Simulation summary

crystal	symmetry	theory	result
Sn₄Ni₃MgLa₂	No. 115	DFT-r2SCAN	La 5d orbital occupancy per atom 2.3; occupied La 5d band center relative to the Fermi level -2.26 eV; La 4f orbital occupancy per atom 0.2; occupied La 4f band center relative to the Fermi level -1.47 eV; Ni 3d orbital occupancy per atom 8.9; occupied Ni 3d band center relative to the Fermi level -1.66 eV
InZn₁₆Zr₂	No. 160	DFT-r2SCAN	In 5p orbital occupancy per atom 3.6; occupied In 5p band center relative to the Fermi level -3.99 eV
C18H16O5	Cc	r2SCAN+rVV10	C 2p orbital occupancy per atom 2.7; VBM-referenced center of mass of the occupied C 2p partial DOS -5.33 eV; H 1s orbital occupancy per atom 0.7; VBM-referenced center of mass of the occupied H 1s partial DOS -5.58 eV; O 2p orbital occupancy per atom 4.4; VBM-referenced center of mass of the occupied O 2p partial DOS -4.60 eV
cubic VN	-	DFT-r2SCAN	V 3d orbital occupancy per atom 3.4; occupied V 3d band center relative to the Fermi level -3.22 eV; N 2p orbital occupancy per atom 4.2; occupied N 2p band center relative to the Fermi level -5.56 eV
SrAlO₄B	No. 56	DFT-r2SCAN	Al 3p orbital occupancy per atom 0.7; VBM-referenced center of mass of the occupied Al 3p partial DOS -3.23 eV; B 2p orbital occupancy per atom 1.0; VBM-referenced center of mass of the occupied B 2p partial DOS -3.78 eV; O 2p orbital occupancy per atom 5.1; VBM-referenced center of mass of the occupied O 2p partial DOS -2.09 eV
Ba3Fe3TaSi2O14	P321	r2SCAN+U	Ba 5p orbital occupancy per atom 5.9; VBM-referenced center of mass of the occupied Ba 5p partial DOS -10.21 eV; Fe 3d orbital occupancy per atom 5.7; VBM-referenced center of mass of the occupied Fe 3d partial DOS -5.16 eV; Ta 5d orbital occupancy per atom 2.3; VBM-referenced center of mass of the occupied Ta 5d partial DOS -3.44 eV
Zn₂AuPd₆	No. 136	DFT-r2SCAN	Pd 4d orbital occupancy per atom 9.5; occupied Pd 4d band center relative to the Fermi level -2.47 eV; Au 5d orbital occupancy per atom 9.7; occupied Au 5d band center relative to the Fermi level -4.41 eV; Zn 3d orbital occupancy per atom 10; occupied Zn 3d band center relative to the Fermi level -7.02 eV
Ti₂UNa₂Te₆	No. 12	r2SCAN+rVV10	U 6d orbital occupancy per atom 2.5; U 5f orbital occupancy per atom 3.0; occupied U 5f band center relative to the Fermi level -0.89 eV; Ti 3d orbital occupancy per atom 2.7; occupied Ti 3d band center relative to the Fermi level -1.89 eV; Te 5s orbital occupancy per atom 1.8
Ga₇AuLa₂	No. 99	DFT-r2SCAN	La 5d orbital occupancy per atom 2.1; occupied La 5d band center relative to the Fermi level -2.80 eV; La 4f orbital occupancy per atom 0.2; occupied La 4f band center relative to the Fermi level -1.62 eV; Au 5d orbital occupancy per atom 9.5; occupied Au 5d band center relative to the Fermi level -5.67 eV
CrMnY₂O₆	No. 14	r2SCAN+U	O 2p orbital occupancy per atom 5.0; VBM-referenced center of mass of the occupied O 2p partial DOS -3.78 eV
Ga₃AuMg₃Ge₂	No. 189	DFT-r2SCAN	Ge 4s orbital occupancy per atom 1.5; occupied Ge 4s band center relative to the Fermi level -8.99 eV; Ge 4p orbital occupancy per atom 3.6; occupied Ge 4p band center relative to the Fermi level -3.39 eV
SnPdGe	No. 216	DFT-r2SCAN	Ge 4s orbital occupancy per atom 1.6; occupied Ge 4s band center relative to the Fermi level -8.31 eV; Ge 4p orbital occupancy per atom 2.6; occupied Ge 4p band center relative to the Fermi level -3.57 eV
Cs2PdICl3	Amm2	r2SCAN+rVV10	Cs 5p orbital occupancy per atom 6.0; VBM-referenced center of mass of the occupied Cs 5p partial DOS -7.06 eV; Pd 4d orbital occupancy per atom 8.9; VBM-referenced center of mass of the occupied Pd 4d partial DOS -1.62 eV; I 5p orbital occupancy per atom 5.4; VBM-referenced center of mass of the occupied I 5p partial DOS -1.21 eV
LaSeO₃F	No. 14	DFT-r2SCAN	O 2p orbital occupancy per atom 4.8; VBM-referenced center of mass of the occupied O 2p partial DOS -2.48 eV; F 2p orbital occupancy per atom 5.5; VBM-referenced center of mass of the occupied F 2p partial DOS -3.45 eV
Sn₃Hf₅N	No. 193	DFT-r2SCAN	Hf 5d orbital occupancy per atom 3.0; occupied Hf 5d band center relative to the Fermi level -2.47 eV; Sn 5s orbital occupancy per atom 1.2; occupied Sn 5s band center relative to the Fermi level -8.34 eV; Sn 5p orbital occupancy per atom 3.0; occupied Sn 5p band center relative to the Fermi level -3.21 eV
MnTlNaBr₄	No. 11	r2SCAN+U+rVV10	Tl 6s orbital occupancy per atom 2.0; VBM-referenced center of mass of the occupied Tl 6s partial DOS -3.48 eV; Tl 6p orbital occupancy per atom 0.8; Mn 3d orbital occupancy per atom 5.2; VBM-referenced center of mass of the occupied Mn 3d partial DOS -2.93 eV; Br 4p orbital occupancy per atom 5.6